At the binary-encounter-Bethe (BEB) theory on Hartree-Fock orbitals with an ωB97M-V threshold level, gaseous MoCp(CO)2 (name: dicarbonyl(cyclopentadienyl)molybdenum) (remark: not checked against measurements; its ionization threshold is unsure; Hartree-Fock's electronic state may differ from DFT's) shows a maximum total EI cross section of 21.1 Å² and an electron kinetic energy at the ionisation cross-section peak (E_peak) of 78 eV.
At the binary-encounter-Bethe (BEB) theory on Hartree-Fock orbitals with an ωB97M-V threshold level, gaseous Ta(O)H(OiPr)2 (name: hydridodiisopropoxooxotantalum) (remark: not checked against measurements; Hartree-Fock's electronic state may differ from DFT's) shows a maximum total EI cross section of 23.7 Å² and an electron kinetic energy at the ionisation cross-section peak (E_peak) of 83 eV.
According to binary-encounter-Bethe (BEB) theory on Hartree-Fock orbitals with an ωB97M-V threshold, gaseous CoH (name: cobalt monohydride) (remark: not checked against measurements; Hartree-Fock's electronic state may differ from DFT's) has a maximum total EI cross section of 4.08 Å² and an electron kinetic energy at the ionisation cross-section peak (E_peak) of 60 eV.
At the binary-encounter-Bethe (BEB) theory on Hartree-Fock orbitals with an ωB97M-V threshold level, gaseous P(CF3)2 (name: bis(trifluoromethyl)phosphorus) (remark: not checked against measurements) shows a maximum total EI cross section of 10.7 Å² and an electron kinetic energy at the ionisation cross-section peak (E_peak) of 113 eV.
At the binary-encounter-Bethe (BEB) theory on Hartree-Fock orbitals with an ωB97M-V threshold level, gaseous FeCp(SiH3)(CO)2 (name: dicarbonyl(cyclopentadienyl)(silyl)iron) (remark: not checked against measurements; Hartree-Fock's electronic state may differ from DFT's) shows a maximum total EI cross section of 21.5 Å² and an electron kinetic energy at the ionisation cross-section peak (E_peak) of 85 eV.
At the binary-encounter-Bethe (BEB) theory on Hartree-Fock orbitals with an ωB97M-V threshold level, gaseous CF3Cl (name: chlorotrifluoromethane) shows a maximum total EI cross section of 6.92 Å².
According to binary-encounter-Bethe (BEB) theory on Hartree-Fock orbitals with an ωB97M-V threshold, gaseous Te(vinyl)Cl (name: chloro(vinyl)tellurium) (remark: not checked against measurements) has a maximum total EI cross section of 12.8 Å² and an electron kinetic energy at the ionisation cross-section peak (E_peak) of 64 eV.
At the binary-encounter-Bethe (BEB) theory on Hartree-Fock orbitals with an ωB97M-V threshold level, gaseous FNO2 (name: nitryl fluoride) (remark: not checked against measurements) shows a maximum total EI cross section of 4.66 Å² and an electron kinetic energy at the ionisation cross-section peak (E_peak) of 116 eV.
According to binary-encounter-Bethe (BEB) theory on Hartree-Fock orbitals with an ωB97M-V threshold, gaseous SiCl2(OiPr) (name: dichloro(isopropoxo)silicon) (remark: not checked against measurements) has a maximum total EI cross section of 17.5 Å² and an electron kinetic energy at the ionisation cross-section peak (E_peak) of 76 eV.
At the binary-encounter-Bethe (BEB) theory on Hartree-Fock orbitals with an ωB97M-V threshold level, gaseous Ge(SiMe3)Cl3 (name: trichloro(trimethylsilyl)germane) (remark: not checked against measurements) shows a maximum total EI cross section of 23.3 Å² and an electron kinetic energy at the ionisation cross-section peak (E_peak) of 70 eV.
At the binary-encounter-Bethe (BEB) theory on Hartree-Fock orbitals with an ωB97M-V threshold level, gaseous TiCl2(OEt) (name: dichloro(ethoxo)titanium) (remark: not checked against measurements; Hartree-Fock's electronic state may differ from DFT's) shows a maximum total EI cross section of 16.3 Å² and an electron kinetic energy at the ionisation cross-section peak (E_peak) of 76 eV.
At the binary-encounter-Bethe (BEB) theory on Hartree-Fock orbitals with an ωB97M-V threshold level, gaseous InMe(SH) (name: methyl(sulfanyl)indium) (remark: not checked against measurements) shows a maximum total EI cross section of 11.5 Å² and an electron kinetic energy at the ionisation cross-section peak (E_peak) of 66 eV.
According to binary-encounter-Bethe (BEB) theory on Hartree-Fock orbitals with an ωB97M-V threshold, gaseous Ti(NEtMe)2 (name: bis(ethylmethylamido)titanium) (remark: not checked against measurements; Hartree-Fock's electronic state may differ from DFT's) has a maximum total EI cross section of 25.0 Å² and an electron kinetic energy at the ionisation cross-section peak (E_peak) of 75 eV.
According to binary-encounter-Bethe (BEB) theory on Hartree-Fock orbitals with an ωB97M-V threshold, gaseous HfF(OH)2 (name: fluorodihydroxohafnium) (remark: not checked against measurements; Hartree-Fock's electronic state may differ from DFT's) has a maximum total EI cross section of 8.50 Å² and an electron kinetic energy at the ionisation cross-section peak (E_peak) of 92 eV.
At the binary-encounter-Bethe (BEB) theory on Hartree-Fock orbitals with an ωB97M-V threshold level, gaseous OsO2F2 (name: difluorodioxoosmium) (remark: not checked against measurements; Hartree-Fock's electronic state may differ from DFT's) shows a maximum total EI cross section of 7.99 Å² and an electron kinetic energy at the ionisation cross-section peak (E_peak) of 112 eV.
At the binary-encounter-Bethe (BEB) theory on Hartree-Fock orbitals with an ωB97M-V threshold level, gaseous SeI4 (name: selenium tetraiodide) (remark: not checked against measurements) shows a maximum total EI cross section of 24.9 Å² and an electron kinetic energy at the ionisation cross-section peak (E_peak) of 54 eV.
At the binary-encounter-Bethe (BEB) theory on Hartree-Fock orbitals with an ωB97M-V threshold level, gaseous As(OH)3 (name: trihydroxyarsine) (remark: not checked against measurements) shows a maximum total EI cross section of 8.13 Å² and an electron kinetic energy at the ionisation cross-section peak (E_peak) of 90 eV.
At the binary-encounter-Bethe (BEB) theory on Hartree-Fock orbitals with an ωB97M-V threshold level, gaseous BMe2F (name: fluorodimethylborane) (remark: not checked against measurements) shows a maximum total EI cross section of 8.22 Å² and an electron kinetic energy at the ionisation cross-section peak (E_peak) of 84 eV.
At the binary-encounter-Bethe (BEB) theory on Hartree-Fock orbitals with an ωB97M-V threshold level, gaseous Sn(OAc) (name: (acetato)tin) (remark: not checked against measurements) shows a maximum total EI cross section of 10.8 Å² and an electron kinetic energy at the ionisation cross-section peak (E_peak) of 73 eV.
According to binary-encounter-Bethe (BEB) theory on Hartree-Fock orbitals with an ωB97M-V threshold, gaseous Al(acac) (name: (acetylacetonato)aluminium) (remark: not checked against measurements) has a maximum total EI cross section of 16.5 Å² and an electron kinetic energy at the ionisation cross-section peak (E_peak) of 74 eV.
At the binary-encounter-Bethe (BEB) theory on Hartree-Fock orbitals with an ωB97M-V threshold level, gaseous Nb(OH)3 (name: trihydroxoniobium) (remark: not checked against measurements; Hartree-Fock's electronic state may differ from DFT's; a ground state's spin is unsure) shows a maximum total EI cross section of 10.7 Å² and an electron kinetic energy at the ionisation cross-section peak (E_peak) of 82 eV.
At the binary-encounter-Bethe (BEB) theory on Hartree-Fock orbitals with an ωB97M-V threshold level, gaseous PH2I (name: iodophosphine) (remark: not checked against measurements) shows a maximum total EI cross section of 9.76 Å² and an electron kinetic energy at the ionisation cross-section peak (E_peak) of 56 eV.
At the binary-encounter-Bethe (BEB) theory on Hartree-Fock orbitals with an ωB97M-V threshold level, gaseous Nb(vinyl)F4 (name: tetrafluoro(vinyl)niobium) (remark: not checked against measurements; Hartree-Fock's electronic state may differ from DFT's) shows a maximum total EI cross section of 11.1 Å² and an electron kinetic energy at the ionisation cross-section peak (E_peak) of 104 eV.
According to binary-encounter-Bethe (BEB) theory on Hartree-Fock orbitals with an ωB97M-V threshold, gaseous GeCl4(NMe3) (name: tetrachloro(trimethylamine)germanium) (remark: not checked against measurements) has a maximum total EI cross section of 25.0 Å² and an electron kinetic energy at the ionisation cross-section peak (E_peak) of 73 eV.